Computed values

Formula; System; Functional; Remark; Photon energy at which the O K-edge absorption cross section first reaches 0.25 Mb [eV]; O K-edge XAS centroid (528–548 eV) [eV]; Energy of the 1st of 3 peaks in the oxygen K-edge X-ray absorption spectrum [eV]; Photon energy of O K-edge absorption peak 2 of 3 [eV]; Energy of the 3rd of 3 peaks in the O K-edge XAS spectrum [eV]
a-In-Zn-O (cation ratio In:Zn = 1:2); "O atom (neighbours Zn at 2.04 Å (which has 4 O), In at 2.06 Å (4 O), In at 2.13 Å (4 O); 1.87 Å from the defect) at an O vacancy (charge +2; the missing O was bonded to 4 In; nearest metals In at 2.1 Å, In at 2.2 Å, In at 2.4 Å, In at 2.8 Å and Zn at 3.0 Å), 1 eV line broadening, absolute energy scale set by the measured peak of ZnO"; r2SCAN with a full core hole; "such values missed their lab check; a learned potential made the glass; includes a lasting rearrangement of the glass"; 531.15; 538.36; 532.4; 537.0; 545.5